Computed values

Q: What does HSE06 hybrid DFT give for the point defect W_i in zinc-blende AlP (remark: a lower state may be missing; this method missed its lab check on levels)?
A: The emission bandwidth at 300 K for hole capture by a center of charge 0 is 0.26 eV.

Q: What does scalar-relativistic r²SCAN give for an isolated neutral N–Os atom pair (lowest of the calculated electronic states)?
A: The E(HOMO) at a distance of 0.5 Å is -3.13 eV, the E(HOMO) at a distance of 0.6 Å is -2.72 eV, the E(HOMO) at a distance of 0.7 Å is -3.68 eV, the E(HOMO) at a distance of 0.8 Å is -3.90 eV, the E(HOMO) at a distance of 0.9 Å is -4.20 eV and the E(HOMO) at a distance of 1 Å is -4.55 eV.

Task: estimate the r2SCAN meta-GGA result for polar orthorhombic (Pca21) HfO2 with Ca on 6.25% of the cation sites and Mo on 6.25% of the cation sites (zero external stress, single Hf28Ca2Mo2O64 SQS cell, concerted ferroelectric switching via tetragonal geometry) (remark: not checked against measurements).
Answer: energy barrier to polarisation reversal, ΔEb 35.5 meV per formula unit, ΔE(reversed − initial), same dopant site occupancy -8.7 meV per formula unit and half the switched polarization along c 50.6 μC/cm2

Q: What does r2SCAN meta-GGA give for the O-site N dopant in amorphous InGaZnO (In/Ga/Zn = 1/2/1) (O site originally coordinated by three Ga atoms at 1.82, 1.85 and 2.09 Å) (remark: a learned potential made the glass; not checked against measurements, and a related check on crystals missed; one site in one model)?
A: The O vacancy filling energy relative to ½N2 (q = 0 empty, q = -1 filled, EF at the CBM, negative if exothermic) is 0.16 eV and the O vacancy filling energy relative to ½N2 (q = +2 empty, q = -1 filled, EF at the CBM, negative if exothermic) is -0.50 eV.

Q: What does HSE06 ΔSCF on r²SCAN geometries give for an In atom (neighbours O at 2.09, 2.18, 2.27, 2.28 and 2.40 Å; H at 1.78 Å; nearest metal Zn at 2.92 Å; 1.78 Å from the defect) at interstitial H (charge -1; as H on metal; nearest metals In at 1.8 Å, Zn at 1.9 Å, In at 2.7 Å, Zn at 2.8 Å and Zn at 3.6 Å) in a-In–Ga–Zn–O with cation ratio In:Ga:Zn = 5:1:3 (remark: not checked against measurements; a learned potential made the glass; usually not the lowest form at this charge; without the cell's charged background, about 0.2 eV higher per unit of positive charge)?
A: The In 3d binding energy relative to the average for indium in the defect-free film is -0.53 eV.

Task: estimate the scalar-relativistic ωB97M-V result for an isolated neutral Cr–Bi atom pair (lowest potential curve found, separated-atom asymptote set to zero) (remark: not checked against measurements; lacks spin-orbit coupling, which matters here).
Answer: interatomic potential energy U(r) at r = 1.8 Å 6.744 eV, interatomic potential energy U(r) at r = 2 Å 1.860 eV, interatomic potential energy U(r) at r = 2.2 Å -0.312 eV and interatomic potential energy U(r) at r = 2.4 Å -1.179 eV

Task: estimate the CCSD(T)//ωB97X-D3(BJ) result for the gas-phase dissociative ionization e⁻ + InMe2(NSi2H6) → InMe(NSi2H6)⁺ + CH3 + 2 e⁻ (remark: not checked against measurements).
Answer: thermodynamic energy threshold E_thr at 0 K 9.06 eV

Task: estimate the r²SCAN with HSE06 band edges result for the point defect Nb_Ta in orthorhombic Ta3N5 (8f position, 6-fold N coordination at mean distance 2.09 Å, chemical potentials vs the elements: Nb -1.68 eV, Ta -1.68 eV) (remark: not checked against measurements).
Answer: energy of formation for net charge +2 with the electron chemical potential at the VBM 1.06 eV

Task: estimate the transition-state theory on r²SCAN+rVV10 result for the reaction Al-O + H2O → Al-OH + H-O of one molecule with one Al-O bond in Al2SiO5 glass (at a typical 1.8 Å bond making Al–O–Al angles of 123° and 127°, target Al bonded to 4 O, leaving O to 3 Al) (remark: not checked against measurements; a learned potential made the glass; other bonds change too; the search is unsure in glasses with a metal; the attacked bond doesn't fully break; no tunnelling or back reaction).
Answer: log₁₀ of the elementary-step rate constant in s⁻¹ once the molecule has reached the bond, at 400 °C 6.5, reaction rate per bond at 400 °C in equilibrium with a gas reservoir at 1 bar (log10 of the value in s⁻¹) -8.2, log₁₀ of the elementary-step rate constant in s⁻¹ once the molecule has reached the bond, at 900 °C 9.5 and reaction rate per bond at 900 °C in equilibrium with a gas reservoir at 1 bar (log10 of the value in s⁻¹) -2.8

Task: estimate the HSE06 hybrid DFT result for a Si dangling bond (backed by two O and one Si) near the interface of SiO2 on Si0.75Ge0.25(110) strained to Si (1.4 Å into the amorphous SiO2 from interface 1) (remark: one site in one model).
Answer: M_tot (spin) for charge state 0 1 μ_B, nearest-neighbor distance of the Si atom, to O, charge state 0 1.623 angstrom, IAO-based partial atomic charge on Si at total charge 0 1.03 e and largest atomic Hirshfeld spin population, on Si, charge state 0 0.56 μ_B

Task: estimate the r²SCAN+rVV10 result for the band of the Hf-O stretch of O bonded to C and Hf (mixed with the torsion of NH2 bonded to Si; one mode per cell) at the reacting site after the step N-H* + Hf(MeCp)2Me(OMe) → N-Hf(MeCp)2(OMe)* + CH4 on β-phase Si3N4 (0001) surface with areal densities of 6.0 NH2/nm² and 6.0 NH/nm² (in-plane cell area of 1.5 nm²) (remark: the product may have lower forms; less sure, as it couples to atoms that were held).
Answer: contrib. of named motion to band 60 %

Q: What does r2SCAN meta-GGA give for the V_Sc–N_O center in C-type Sc2O3 (charge +2, C1 symmetry, local vibrational mode: the 2nd highest of 3, an asymmetric O-N-O stretch) (remark: its lab check passed, but had no case like this)?
A: The isotopic shift in harmonic frequency on replacing the defect's ¹⁴N with ¹⁵N is -25.8 cm^-1 and the harmonic isotopic shift on replacing ¹⁶O with ¹⁸O at a site 1.27 Å from the defect's N is -20.0 cm^-1.

Task: estimate the r²SCAN ΔSCF on r²SCAN+rVV10 geometries result for an F atom (bonded to Al of the surface; one of 2 alike) of reacted ClF3 (split into Cl (on Al and Ni) and 3 × F (on Al)) on bare NiAl(110) (coverage 1.08 per nm²) (remark: its lab check passed, but had no case like this; other products may be lower).
Answer: Fermi-referenced F 1s XPS binding energy calibrated to a single measured peak 683.27 eV

Q: What does r2SCAN meta-GGA give for an O atom (bonded to 1 In and 2 Zn; 3.59 Å from the defect) at an O vacancy holding two H (charge 0; as two H on metals; the missing O was bonded to 3 Ga; nearest metals Ga at 1.6 Å, Ga at 2.1 Å, Ga at 2.8 Å, Ga at 2.9 Å and Zn at 3.3 Å) in amorphous InGaZnO4 generated with a cooling rate of 3 K/ps (remark: such values missed their lab check; a learned potential made the glass; includes a lasting rearrangement of the glass)?
A: The nuclear quadrupole coupling constant C_Q of ¹⁷O is 4.08 MHz and the asymmetry parameter η of the electric field gradient tensor is 0.39.

Task: estimate the LAK result for the titanium palladium silicide TiPdSi in Pnma (at the r2SCAN equilibrium geometry, lattice constants ordered b < a < c).
Answer: ⟨vF⟩ 2.48 ×10⁵ m/s

Q: What does r2SCAN meta-GGA give for C on Al's site next to a vacancy of O in alpha-Al2O3 in R-3c (charge +3, C1 symmetry, local vibrational mode: the highest of 3) (remark: its lab check passed, but had no case like this)?
A: The harmonic vibrational frequency is 1478 cm^-1, the harmonic frequency with ¹³C substituted for ¹²C at the defect C atom is 1435 cm^-1 and the ¹⁸O-labelled mode wavenumber in the harmonic approximation (label replacing one ¹⁶O at 1.29 Å from the C of the defect) is 1466 cm^-1.